Calculated properties

compound & symmetry & functional & direct optical absorption onset E$_{onset}$ at 1 μm⁻¹ [eV] & calculated absorption onset relative to the band gap [eV] & direct optical absorption onset E$_{onset}$ at 10 μm⁻¹ [eV] & α$_{dir}$(589 nm) [per μm] & limiting efficiency of a 0.5-micrometre-thick solar cell based on the direct absorption spectrum [%] \\
\hline
HfNBr & Pmmn & r²SCAN+rVV10 shifted to the HSE06 gap & 3.23 & 0.00 & 4.56 & 0.00 & 2.6 \\